{"compound": "rhombohedral BiInSe3", "space_group": "R3m, No. 160", "system": "2D form, 2 layers thick", "method": "PBE+D3(BJ)", "remark": "doubtful", "effective mass of electrons [m0]": 0.15}